With r²SCAN, we obtain for a (1 0 1) slab of tetragonal Mn2B [I4/mcm] (6.4 Å thin film) (remark: doubtful: it includes the strain energy of another functional's geometry) a surface energy of 3.75 J/m².
With SevenNet-0 (machine-learned potential), we obtain for a (11-20) slab of KO3Cl phase II (8.6 Å thin film) a surface energy of 0.13 J/m².
Calculations on the (0001) surface of SnO2 [P3221] (8.3 Å film) with SevenNet-0 (machine-learned potential) yield a surface energy of 0.43 J/m².
Calculations on the (010) surface of B33 ZrNi [Cmcm] (4.9 Å film) with r²SCAN yield a surface energy of 1.63 J/m².
Calculations on a (0 1 0) slab of orthorhombic HfWO4 [Cmmm] (13.9 Å thin film) with GGA-PBEsol yield a surface energy of 0.95 J/m².
With r²SCAN, we obtain for a (1 0 0) slab of orthorhombic HfZrO4 [Cmmm] (13.7 Å thin film) a surface energy of 1.12 J/m².
With optB86b-vdW, we obtain for the (111) surface of AgSn2 [Fm-3m] (7.9 Å film) (remark: doubtful: it includes the strain energy of another functional's geometry) a surface energy of 0.57 J/m².
Calculations on a (11-20) slab of rhombohedral KInS2 [R-3m] (7.9 Å thin film) with r²SCAN+rVV10 (remark: doubtful: it includes the strain energy of another functional's geometry) yield a surface energy of 0.40 J/m².
Calculations on the (0001) surface of hcp Cu [P63/mmc] (8.2 Å film) with GGA-PBE (remark: doubtful: it includes the strain energy of another functional's geometry) yield a surface energy of 1.30 J/m². Measurements on Cu (Fm-3m) find a mean surface energy of 1.72 J/m² (solid at melting point).
Calculations on a (1 1 0) slab of B2 NiAl (8.1 Å thin film) with GGA-PBE (remark: doubtful: it includes the strain energy of another functional's geometry) yield a surface energy of 1.54 J/m².
Calculations on the (001) surface of CrB [Cmcm] (4.3 Å film) with CHGNet 0.3.0 (machine-learned potential) yield a surface energy of 2.45 J/m².
With EAM (force field), we obtain for a (1 1 0) slab of fcc Ni (3.7 Å thin film) a surface energy of 1.72 J/m². Experimentally, Ni (Fm-3m) has a mean surface energy of 2.28 J/m² (solid-vapor surface).